{"formula": "monoclinic ZnInGeAs3", "sg": "Cm", "case": "Zn-site Bi, sublattice concentration 1/6", "xc": "DFT-PBEsol", "substitution energy [eV]": 1.86}
{"formula": "Sr3ZnN", "sg": "R-3m", "case": "Mg substituting for Zn, 1 in 7", "xc": "PET-OMat-S (machine-learned potential)", "substitution energy [eV]": 0.25}
{"formula": "cubic YAg5", "sg": "F-43m", "case": "Ag-site In (6-fold site), sublattice concentration 1/20", "xc": "DFT-r2SCAN", "substitution energy [eV]": -0.39}
{"formula": "L12 TiIr3", "sg": "Pm-3m", "case": "Ti-site Sc, sublattice concentration 1/8", "xc": "r2SCAN+SOC", "substitution energy [eV]": 0.47}
{"formula": "monoclinic In2GaSb3", "sg": "P2_1", "case": "Ga-site Cd, sublattice concentration 1/4", "xc": "MACE-MPA-0 (machine-learned potential)", "substitution energy [eV]": 0.29}
{"formula": "monoclinic Hg2Zn4SeTe5", "sg": "Cm", "case": "Hg-site Cd (next to 2 Se and 2 Te), sublattice concentration 1/6", "xc": "SevenNet-l3i5 (machine-learned potential)", "substitution energy [eV]": -0.70}
{"formula": "LiNbO3-type ZnSnO3", "sg": "R3c", "case": "Sn-site Co, sublattice concentration 1/8", "xc": "DFT-r2SCAN", "substitution energy [eV]": 3.81}
{"formula": "rhombohedral BaCa2Mg2Sn2", "sg": "R-3m", "case": "Mg-site Zn, sublattice concentration 1/8", "xc": "r2SCAN+rVV10+SOC", "remark": "doubtful: it includes the strain energy of another functional's geometry", "substitution energy [eV]": 0.04}